First-principles data

[HSE12] Ba2Sr3Pd in Immm: density of states within about 0.2 eV of the Fermi level = 0.695 states/eV per atom
[EV93] PdCo2NiGe2 in No. 156: density of states within about 0.2 eV of the Fermi level = 0.677 states/eV per atom, spin polarisation near the Fermi level = -15.11 %, largest spin moment on one atom = 0.715 μB
[DFT (PBEsol)] Ti2SnN in No. 160: density of states within about 0.2 eV of the Fermi level = 0.613 states/eV per atom, mean Fermi velocity = 3.634 10⁵ m/s, shear modulus (Hill average) = 82.45 GPa, Young's modulus (Hill average) = 210.8 GPa, elastic constant C11 = 252.6 GPa, elastic constant C12 = 104.3 GPa
[r2SCAN meta-GGA] NbO2 in P-1, (100) surface, 8.3 Å film: density of states within about 0.2 eV of the Fermi level = 0.310 states/eV per atom
[r2SCAN+SOC] Ca3Y in P4/nmm, (001) surface, 21.5 Å film: density of states within about 0.2 eV of the Fermi level = 1.243 states/eV per atom
[vdW-DF3-opt1] Ti8Nb in No. 139, (110) surface, film 18.4 angstroms in thickness: density of states within about 0.2 eV of the Fermi level = 1.851 states/eV per atom
[r2SCAN meta-GGA] PtPdTeSe3 in No. 7, (010) surface, film 12.0 angstroms in thickness: density of states within about 0.2 eV of the Fermi level = 0.288 states/eV per atom
[r2SCAN meta-GGA] IrNi5Zn6 in Cmmm, (010) surface, 6.1 Å film: density of states within about 0.2 eV of the Fermi level = 0.532 states/eV per atom